r²SCAN run on GaIrO7Sr3 (Cm), Ir-193 Mossbauer data finished: mean isomer shift against Ir metal = -0.41 mm/s
r2SCAN + spin-orbit coupling run on C10H8Br4CdN2 (P2_1/c) finished: valence spin splitting = 0.00 meV, valence spin splitting coefficient α = 0.00 eV Å, conduction spin splitting = 0.00 meV, conduction spin splitting coefficient α = 0.00 eV Å
r2SCAN+U run on Mn3O5F (P-1) finished: nearest neighbours (Mn–O) = 1.84 Å, nearest neighbours (Mn–F) = 2.00 Å
r²SCAN run on O9Sr3Ti2Zr (C2/m) finished: hole mass (along b) = 1.3 m_e, hole mass (normal to the ab plane) = 2.8 m_e, hole mass (along a) = 3.9 m_e
r2SCAN shifted to the HSE06 gap run on N2PuSr (R-3m) finished: refractive index at long wavelengths = 3.04, electronic permittivity = 9.22, refractive index at 589 nm = 3.82, birefringence at long wavelengths = 0.063, birefringence at 589 nm = 1.800, onset of direct absorption at 1 per μm = 1.16 eV
r²SCAN run on BaFPZn (P4/nmm) finished: electron mass (in the ab plane) = 0.18 m_e, electron mass (along c) = 2.5 m_e
r²SCAN run on CaMg2Zn (Cmcm) finished: states at the Fermi level per eV per atom of its element (Ca 3d) = 0.67, states at the Fermi level per eV per atom of its element (Zn 3d) = 0.004
r²SCAN run on Ca2LaRh (Cmcm) finished: states at the Fermi level per eV per atom of its element (Ca 3d) = 0.30, states at the Fermi level per eV per atom of its element (La 5d) = 0.77, states at the Fermi level per eV per atom of its element (La 4f) = 0.032, states at the Fermi level per eV per atom of its element (Rh 4d) = 0.14
r²SCAN run on IrPd5Sc6 (Cmmm) finished: shear modulus = 41.9 GPa, Young's modulus = 113 GPa, Poisson ratio = 0.35, density = 7.80 g/cm³, hydrostatic bulk modulus = 129 GPa, universal anisotropy index = 0.20
HSE06 run on Cl6CsFeSb (C2) finished: sizes of the largest moments within atomic spheres (Fe) = 3.62 μB
r²SCAN run on Sc12Mg3Zr (P4/mmm) finished: volume = 24 Å³/atom
r2SCAN+rVV10 run on Br6InNa2Rb (R3) finished: mean electron effective mass = 0.79 m_e